First-principles data

Compound & Symmetry & System & Method & Remark & Result \\
\hline
cubic monocalcium silicate perovskite & - & yttrium incorporated on the calcium sublattice, 25% Y & r2SCAN+D3(BJ)-ATM & - & calculated gap between the highest occupied and lowest unoccupied levels 0.000 eV \\
AgNCO & No. 11 & two-dimensional crystal, 2 layers & vdW-DF-C09 & - & ionization potential (IP) 7.31 eV \\
Hf-Cu-Al compound HfCu$_2$Al & No. 194 & germanium incorporated on the aluminum sublattice, 1 in 8 & PBEsol & - & electronic DOS in a window of about ±0.4 eV centered on the Fermi energy 0.343 states/eV per atom \\
Zn5S3Se2 & Imm2 & (100) surface, 7.7 Å film & r2SCAN & - & surface energy per unit area 0.48 J m-2 \\
rhombohedral vanadium trioxide & - & - & PBEsol+DMFT & - & largest long-lived d-shell local moment in the paramagnetic state 1.630 Bohr magnetons; largest equal-time local magnetic moment of any d shell 2.061 Bohr magnetons \\
Ag-Al compound AgAl$_4$ & No. 12 & germanium incorporated on the aluminum sublattice, 1 in 24 & r2SCAN+rVV10+SOC & - & electronic DOS in a window of about ±0.4 eV centered on the Fermi energy 0.342 states/eV per atom \\
tungsten digermanide (WGe$_2$) & No. 139 & lithium incorporated on the germanium sublattice, 1 in 18 & HSE06 & doubtful: it includes the strain energy of another functional's geometry & substitution energy E$_{sub}$ 0.19 eV \\
manganese aluminum cadmium silicide Mn$_3$Al$_8$CdSi & No. 1 & close pair & r2SCAN & - & d$_{min}$(Cd–Cd) 2.821 Å \\
BaSr3Pd & I4mm & (100) surface, 6.0 Å film & HSE06 & doubtful: it includes the strain energy of another functional's geometry & surface energy per unit area 0.35 J m-2 \\
RuNi5 & Pmmn & - & PBEsol & - & longitudinal wave velocity of the polycrystalline aggregate 6.146 km s⁻¹; transverse acoustic velocity v$_T$ in polycrystalline form 3.277 km s⁻¹; Debye temperature from elastic constants 491.3 K \\
barium molybdenum telluride BaMo$_3$Te$_3$ & No. 176 & (0001) facet, 9.1 Å film & HSE06 & - & work function φ 3.26 eV \\
Y4N2Br3Cl3 & Cm & - & r2SCAN & - & mass density 4.047 g/cm^3; average nearest-neighbor distance ⟨d$_{NN}$⟩ 2.542 Å; unit cell dimension a 16.77 Å; b-axis lattice constant 3.844 Å; lattice constant c 10.99 Å; ∠(a, c) of the conventional cell 122.3 degrees \\
bismuth indium sulfide Bi$_3$InS$_6$ & No. 8 & iodine incorporated on the sulfur sublattice (site 3 of 6), 1 in 18 & r2SCAN+D3(BJ) & - & unit cell dimension a 6.877 Å; b-axis lattice constant 3.995 Å; lattice constant c 19.18 Å; average distance from the dopant site to its 3 nearest neighbors 3.213 Å; ΔV$_{atom}$/V$_{atom}$ 4.005 % \\
cobalt platinum germanide CoPt$_2$Ge$_4$ & No. 12 & (010) facet, 8.3 Å film & LDA & - & calculated bandgap energy 0.00 eV \\
wurtzite beryllia & No. 186 & ruthenium incorporated on the beryllium sublattice, 5.56% Ru & DD-r2SCANH & - & total spin moment per cell 2 Bohr magnetons; largest atomic spin magnetic moment 1.615 Bohr magnetons \\
La-Zn-In compound La$_4$Zn$_2$In & No. 166 & neutral antisite lanthanum on the zinc sublattice, 28-atom cell & PBEsol & - & electronic DOS in a window of about ±0.4 eV centered on the Fermi energy 1.052 states/eV per atom \\